Calculated properties

At the GGA-PBEsol level, InAu₂Bi (No. 6) (at p = 8 GPa) shows a near-Fermi-level density of states (DOS, window half-width ≈ 0.2 eV) of 0.370 states/eV per atom and an average Fermi velocity of 9.771 10⁵ m/s. At the GGA-PBEsol level, NaCaAlH₆ (No. 216) (lattice parameters set to NaSrAlH₆ values) (remark: without LO-TO splitting) shows a highest-frequency Γ mode without LO–TO splitting of 1492 cm-1. At the r²SCAN level, LaAgAu₃ (No. 44) shows a formation energy per atom of -0.6 eV/atom. At the r²SCAN level, CaBi₂ZrO₆ (No. 148) shows a lowest Γ-point phonon frequency excluding acoustic modes (imaginary reported as negative) of 72.75 cm-1, a mean electronic dielectric constant ε∞ of 4.912, a long-wavelength refractive index n∞ averaged over polarisation directions of 2.216 and a birefringence Δn (ne − no) of -0.004. According to WC, Ba₃Ag₂Cd₂As₄ (No. 164) (lattice parameters set to Ba₃Au₂Cd₂As₄ values) has a calculated band gap of 0.0 eV. According to PET-OMat-S (machine-learned potential), PbGe₂Si₅ (No. 156) has an elastic modulus C44 of 23.43 GPa, a ν (Hill average) of 0.310, a vL (polycrystal) of 4.779 km s⁻¹, a transverse sound velocity vt of the polycrystalline aggregate of 2.509 km s⁻¹ and a Debye temperature derived from elastic moduli of 292.1 K. At the vdW-DF-C09 level, LaCuAu₂ (No. 139) (remark: doubtful: the cell is unstable against strain in DFT) shows an elastic modulus C11 of 83.96 GPa, an elastic modulus C12 of 152.8 GPa, an elastic modulus C13 of 110.2 GPa, an elastic modulus C33 of 132.2 GPa and an elastic modulus C44 of -18.28 GPa. At the PBEsol0 level, Mg3ZnO4 (P3m1) (-1% uniaxial strain along [0001]) shows a calculated minimum direct energy gap of 4.498 eV.